Computed values

Crystal  Symmetry  System  Theory  Remark  Result
bare Cu(110)  -  ordered monolayer of the phosphonic acid C18H39O3P (R-PO(OH)2 → RPO3H* + ½ H2, R = octadecyl), 3.72 molecules per nm², 1 per cell  BEEF-vdW on rev-vdW-DF2 geometries  not checked against measurements  work function of the uncoated surface 4.65 eV
amorphous In-Ga-Zn oxide (In:Ga:Zn = 1:3:6)  -  Zn atom (bonded to 3 O; 2.38 Å from the defect) at interstitial H (charge -1; as a hydroxyl; nearest metals Zn at 2.4 Å, Ga at 2.4 Å, Zn at 2.5 Å, Zn at 2.6 Å and Ga at 2.6 Å)  r²SCAN  such values missed their lab check; a learned potential made the glass; metals trap two of the electrons, and in HSE06 such forms are almost never as stable as charge +1; includes a lasting rearrangement of the glass  quadrupole coupling C_Q of ⁶⁷Zn 16.3 MHz; field-gradient asymmetry η 0.62
AlRh  Pm-3m  K diffusion via vacancies, on the Rh sublattice, in a pair with one Rh vacancy  optB86b-vdW on r2SCAN geometries  the same calculation in r2SCAN missed its lab check; may not be converged with the cell's size; an upper bound  activation energy of diffusion at a fixed vacancy concentration 2.91 eV
OsAl  Pm-3m  free-standing 1.05 nm thick (100) film, 7 atomic layers, both faces Al-terminated, 300 K, current along [011]  PBEsol + non-self-consistent spin-orbit coupling on rescaled r2SCAN geometries  not checked against measurements  ballistic conductance per width 11.4 G₀/nm; ballistic conductance per cross-sectional area 0.846 ×10¹⁵ S/m²; ratio to the bulk's ballistic conductance per area 0.677; ratio to the bulk's conductivity (at the same constant relaxation time) 0.578
reaction Ru(C6H6)(chd)* → Ru(C6H6)* + chd* on Ru(10-15) precovered with 11.8 H per nm²  -  1.69 nm² cell, chd: 1,3-cyclohexadiene  harmonic transition-state theory on RPBE//rev-vdW-DF2  DFT didn't follow the whole path; may be too fast, as any rise to the separated fragments isn't counted  log10 of the reaction probability per collision from the gas (300 °C, if the layer doesn't block it) -13.2
α-cristobalite SiO2(101) with 4.9 single silanols per nm²  -  band of the symmetric Ga-O stretch of OH bonded to Ga (mixed with the Ga-O stretch of O bonded to Ga and Si; one mode per cell) at the reacting site before the step Ga-O-H* + HfCl4 → Ga-O-HfCl3* + HCl (earlier: GaMe3 binds at O-H and loses Me as CH4, then H2O replaces the grafted group's Me with OH, releasing CH4 (twice)), 1.6 nm² cell  r2SCAN+rVV10  such values missed their lab check in r2SCAN+rVV10; less sure, as it couples to atoms that were held  harmonic wavenumber 593 cm-1
ZrSi2  Cmcm  migration of the Ar interstitial, at the rate-limiting saddle point for three-dimensional migration, Ar adjacent to 3 Zr and 7 Si, host Si shifted off the lattice sites, while at equilibrium Ar replaces one Si and pushes it out  r²SCAN  -  vibrational energy ħω of Ar in the fixed host (lower of two modes across the path) 38 meV; vibrational energy ħω of Ar in the fixed host (higher of two modes across the path) 39 meV
amorphous gallium-zinc oxide (1:1 Ga:Zn)  -  O atom (bonded to 2 Ga and 1 Zn; 2.92 Å from the defect) at an O vacancy holding one H (charge +1; as H on metal; the missing O was bonded to 2 Ga and 1 Zn; nearest metals Ga at 1.8 Å, Zn at 2.0 Å, Ga at 2.8 Å, Ga at 3.5 Å and Ga at 3.6 Å)  LAK on r2SCAN geometries  such values missed their lab check; a learned potential made the glass  quadrupole coupling C_Q of ¹⁷O 5.33 MHz
reaction Ti(N(CH3)2)2Cl2(g) + 2 Si3H8(g) → TiSi2(s) + 2 CH3NCH2(g) + 2 SiH3Cl(g) + 2 H2(g) + 2 SiH4(g)  -  -  ωB97M(2) with measured sublimation enthalpies and rev-vdW-DF2's formation energy of the solid  the same calculation in ωB97M-V missed its lab check  reaction enthalpy at 298 K 1.25 eV
amorphous gallium-zinc oxide (2:1 Ga:Zn)  -  Ga atom (bonded to 4 O; 3.57 Å from the defect) at an O vacancy holding two H (charge +2; as one H on metal and a hydroxyl; the missing O was bonded to 2 Ga and 1 Zn; nearest metals Ga at 1.7 Å, Zn at 2.0 Å, Ga at 2.5 Å, Zn at 2.9 Å and Ga at 3.1 Å)  HSE06 on r2SCAN geometries  such values missed their lab check; a learned potential made the glass; includes a lasting rearrangement of the glass  quadrupole coupling C_Q of ⁷¹Ga 9.7 MHz
a-HfSiO4  -  reaction Si-O + CH3OH → Si-OCH3 + H-O of one molecule with one Si-O bond, attack at Si with 4 O nearest neighbors, breaking a typical 1.66 Å bond to O, which has 1 Si and 2 Hf neighbors and bond angles of 100° and 101° with that bond  rev-vdW-DF2 on r2SCAN+rVV10 geometries  barely checked against measurements; a learned potential made the glass; probably about 0.2 eV too low, to judge by coupled cluster on molecules; the search is unsure in glasses with a metal; the highest of 2 saddles; a higher saddle may lie on the way  transition-state energy (relative to the free gas and the empty glass) 1.79 eV
aqueous [Mn(C2H5NO2)(OH)(H2O)4]²⁺  -  octahedral, quintet, ligand bound by 1 carboxyl O, protonated at amine N; ligand, in any protonation state: glycinate  B3LYP-D4/C-PCM with 12 explicit outer waters  -  mean bond length from Mn to the ligand's carboxyl O 1.931 Å; mean bond length from Mn to hydroxide 1.831 Å; mean bond length from Mn to water 2.140 Å; number of hydrogen bonds donated to the outer waters 9; number of hydrogen bonds accepted from the outer waters 2
amorphous La2Si2O7  -  reaction Si-O + HCl → Si-Cl + H-O of one molecule with one Si-O bond, at one 1.63 Å bond picked for a low product, with the attacked Si bonded to 4 O, and the leaving O to 1 Si and 3 La at angles of 86°, 89° and 155° to the bond  r2SCAN+rVV10  a learned potential made the glass; other bonds change too; the molecule falls apart with no barrier; includes a lasting rearrangement of the glass  zero-point correction to the reaction energy (from the free gas and the empty glass) 0.12 eV
PtSSe/ZrS2 heterobilayer (top/bottom) in AbC/CaB stacking, upper layer S-Pt-Se bottom to top  -  stacking listed bottom to top, anions in uppercase, layers strained to a common in-plane lattice constant  HSE06-D3(BJ) on r2SCAN+rVV10 geometries  not checked against measurements; sensitive to the layer spacing, which this method didn't relax  energy relative to AbC AbC stacking 155.37 meV per unit cell
gaseous [AlMe2(OiPr)]2  -  name: isopropoxodimethylaluminium dimer  G0W0@ωB97X-D3(BJ)//ωB97X-D3(BJ)  not checked against measurements  binding energy of occupied level 2 (counted from the highest, with levels of like energy grouped) 9.6 eV; binding energy of occupied level 3 (counted from the highest, with levels of like energy grouped) 10.5 eV; binding energy of occupied level 4 (counted from the highest, with levels of like energy grouped) 11.0 eV; binding energy of occupied level 5 (counted from the highest, with levels of like energy grouped) 11.4 eV; binding energy of occupied level 6 (counted from the highest, with levels of like energy grouped) 11.8 eV; binding energy of occupied level 7 (counted from the highest, with levels of like energy grouped) 12.6 eV
COOH on Mo(321) with 10.8 preadsorbed F atoms per nm²  -  in-plane cell area 1.11 nm²  optB88-vdW//rev-vdW-DF2  the same calculation in rev-vdW-DF2 missed its lab check on clean surfaces; the layer rearranges into a higher form than its reference, and a lower one may exist  formation energy (against H2O(g), CH4(g) and H2(g)) 1.50 eV; change in adsorption energy from the clean surface (positive if weaker) 1.19 eV